| crystal | space group | functional | result |
|---|---|---|---|
| Sr₂ScWO₆ | No. 2 | r²SCAN+U shifted to the HSE06 gap | calculated onset–gap separation (E_onset − E_gap) 1.50 eV; absorption threshold for vertical transitions at α = 10 μm⁻¹ 2.69 eV; 589 nm absorption coefficient due to k-conserving transitions 0.33 per μm; theoretical maximum power conversion efficiency of a 0.5 μm thick solar cell from direct absorption 9.0 % |
| La3Fe2P2N3 | I4/mmm | DFT (r2SCAN) | bulk modulus K 157 GPa |
| Pd₁₂Pt₃Al | No. 123 | DFT (r2SCAN) | first-neighbor distance r(Pd–Al) 2.71 angstrom; Pd–Pd nearest-neighbor distance 2.71 angstrom; first-neighbor distance r(Pd–Pt) 2.76 angstrom |
| SrMnI₄ | No. 12 | r²SCAN+U+rVV10 | number of electrons in occupied 3d states per Mn atom 5.3; VBM-referenced center of mass of the occupied Mn 3d partial DOS -3.74 eV; number of electrons in occupied 5p states per I atom 5.6; VBM-referenced center of mass of the occupied I 5p partial DOS -1.45 eV |
| LiHfRhSn | No. 216 | DFT (r2SCAN) | ΔE_f -0.77 eV atom⁻¹ |
| Rb₂ZnMnF₆ | No. 225 | r²SCAN+U | first-neighbor distance r(Zn–F) 2.05 angstrom; first-neighbor distance r(Mn–F) 2.13 angstrom; first-neighbor distance r(Rb–F) 2.95 angstrom |
| Sc5NCl8 | C2/m | DFT (r2SCAN) | elastic stiffness constant C44 26.8 GPa; elastic stiffness constant C55 34.9 GPa; elastic stiffness constant C66 25.2 GPa; elastic stiffness constant C15 -2.3 GPa; elastic stiffness constant C25 -1.2 GPa; elastic stiffness constant C35 -9.0 GPa |
| Tl₂Pd₂O₇ | No. 227 | r²SCAN shifted to the HSE06 gap | 589 nm absorption coefficient due to k-conserving transitions 0.00 per μm; theoretical maximum power conversion efficiency of a 0.5 μm thick solar cell from direct absorption 3.6 % |
| YFe₄Al₈ | No. 139 | DFT (r2SCAN) | saturation magnetic polarisation J_s 0.43 T; degree of spin polarisation at the Fermi energy -45 % |
| Sc₂SnO₂ | No. 139 | DFT (r2SCAN) | bulk modulus K 80 GPa |
| MgRuPtGa | No. 47 | DFT (r2SCAN) | avg. Im ε_inter for λ from 800 to 2500 nm 22 |
| C₂H₆CdCl₂N₁₀ | No. 14 | r²SCAN+rVV10 | linear pressure coefficient of E_g -133 meV/GPa; calculated volume deformation potential of the band gap a_V 2.62 eV; calculated logarithmic volume derivative of the minimum direct bandgap 2.05 eV; bulk modulus of elasticity 19.6 GPa |
| Sr2MgAu3As4 | P-4m2 | DFT (r2SCAN) | ω_p 3.97 eV; rms electron group velocity at E_F 9.69 ×10⁵ m/s; ρλ 30.7 ×10⁻¹⁶ Ω m²; lowest plasma frequency ω_p 1.71 eV; largest intraband plasma frequency 4.71 eV; ρλ product along the best axis 21.8 ×10⁻¹⁶ Ω m² |
| Ru(CO)₃(BF₄)₂·3H₂O | No. 148 | r²SCAN+rVV10 | ΔE_f -1.81 eV atom⁻¹ |
| SrCaCdP₂ | No. 36 | r²SCAN+rVV10 | E_above_hull 0.0 meV/atom; cohesion energy 3.64 eV atom⁻¹; density 4.07 g/cm^3 |
| Pd₅TeSe₈ | No. 8 | DFT (r2SCAN) | ω_p 2.03 eV; rms electron group velocity at E_F 2.77 ×10⁵ m/s; ρλ 35.4 ×10⁻¹⁶ Ω m²; lowest plasma frequency ω_p 1.40 eV; largest intraband plasma frequency 2.70 eV; ρλ product along the best axis 21.4 ×10⁻¹⁶ Ω m² |
| LaTiSe₃ | No. 62 | DFT (r2SCAN) | magnitude of the Ti quadrupole coupling constant 26.0 MHz; position of the highest-frequency peak in the titanium NQR spectrum 5.57 MHz |
| sodium bismuth fluoride (NaBiF₄) | No. 123 | DFT (r2SCAN) | sodium electric field gradient (V_zz) -0.065 ×10²¹ V/m²; electric field gradient asymmetry η at the sodium nucleus 0.00; magnitude of the Na quadrupole coupling constant 0.164 MHz; position of the highest-frequency peak in the sodium NQR spectrum 0.082 MHz; bismuth electric field gradient (V_zz) 6.65 ×10²¹ V/m²; electric field gradient asymmetry η at the bismuth nucleus 0.00 |
| Ba₂Au₆Ga | No. 164 | DFT (r2SCAN) | volume-normalised absorption cross-section of a small spherical particle in water over 400–700 nm 24 μm²/μm³; volume-normalised absorption cross-section of a small spherical particle in water over 700–1350 nm 6.1 μm²/μm³ |
| Sr2YCu2AlO7 | Ima2 | hybrid DFT (HSE06) | magnitude of the largest Cu magnetic moment within atomic spheres 0.68 μ_B |
| C₁₃H₁₁BrN₂O₃S | No. 4 | r²SCAN+rVV10 | ΔE_f -0.18 eV atom⁻¹ |
| BaGe2O5 | Cmce | DFT (r2SCAN) | elastic stiffness constant C44 38.7 GPa; elastic stiffness constant C55 42.2 GPa; elastic stiffness constant C66 78.1 GPa |
| Y₂SbSe | No. 59 | r²SCAN+rVV10 | volume 26.6 A^3/atom |
| ScPd₂AuZn₂ | No. 164 | DFT (r2SCAN) | number of electrons in occupied 3d states per Zn atom 10; occupied Zn 3d band center relative to the Fermi level -7.47 eV |
| AcInTe₂ | No. 166 | hybrid DFT (HSE06) | calculated E_g^dir 1.64 eV; calculated E_g (with SOC) 0.95 eV; calculated minimum direct band gap with spin-orbit coupling 1.55 eV |
| In₄SbAs₃ | No. 215 | r²SCAN+rVV10 | interband contribution to ε_2 at 0.5 eV 2.8; interband contribution to ε_2 at 0.75 eV 2.7; interband contribution to ε_2 at 1 eV 2.8; interband contribution to ε_2 at 1.25 eV 3.0; interband contribution to ε_2 at 1.5 eV 3.5; interband contribution to ε_2 at 2 eV 11 |
| Tl2Ag2HfSe4 | C2/m | r²SCAN+rVV10 | E_above_hull 22 meV/atom; cohesion energy 3.88 eV atom⁻¹; density 8.35 g/cm^3; energy of formation including the spin-orbit interaction -0.672 eV atom⁻¹ |
| Mg3Sb | I4/mmm | DFT (r2SCAN) | N_5s(E_F) of Sb in states/(eV·Sb atom) 0.021; N_5p(E_F) of Sb in states/(eV·Sb atom) 0.33 |
| lithium hydrogen selenite (LiHSeO₃) | No. 19 | DFT (r2SCAN) | magnitude of the H quadrupole coupling constant 0.171 MHz; position of the highest-frequency peak in the hydrogen NQR spectrum 0.137 MHz; selenium electric field gradient (V_zz) -37.5 ×10²¹ V/m²; electric field gradient asymmetry η at the selenium nucleus 0.41 |
| Sr3SiP4 | Pnma | DFT (r2SCAN) | elastic stiffness constant C11 89.1 GPa; elastic stiffness constant C12 36.6 GPa; elastic stiffness constant C13 14.1 GPa; elastic stiffness constant C22 106 GPa; elastic stiffness constant C23 27.8 GPa; elastic stiffness constant C33 89.5 GPa |
| Li₂PaPuSe₄ | No. 10 | DFT (r2SCAN) | saturation magnetic polarisation J_s 0.42 T; degree of spin polarisation at the Fermi energy 100 % |
| Ca₃Fe₂Si₃O₁₂ | No. 230 | hybrid DFT (HSE06) | calculated E_g^dir 3.97 eV |